Task: estimate the PBEsol result for Ta8Al2SiGe [P422].
Answer: density of states within about 0.4 eV of the Fermi level 0.617 states/eV per atom, shear modulus (Hill average) 120.5 GPa, Young's modulus (Hill average) 302.3 GPa, highest zone-centre vibration of the computed cell 469.0 cm⁻¹, energy of mixing from Ta4AlSi and Ta4AlGe in the I422 structure -2.674 meV/atom and Poisson's ratio (Hill average) 0.255

Task: estimate the LDA result for Ta3CrMo2Co3Pt3 [P-1].
Answer: density of states within about 0.4 eV of the Fermi level 0.852 states/eV per atom, spin polarisation near the Fermi level 1.90 % and largest spin moment on one atom 0.346 μB

Task: estimate the HSE06 result for TiAl3-type NbGa3.
Answer: density of states within about 0.4 eV of the Fermi level 0.115 states/eV per atom and highest zone-centre vibration of the computed cell 274.7 cm⁻¹

Q: What does PBEsol give for TaGa [P21/m]?
A: The density of states within about 0.4 eV of the Fermi level is 0.266 states/eV per atom and the highest zone-centre vibration of the computed cell is 303.0 cm⁻¹.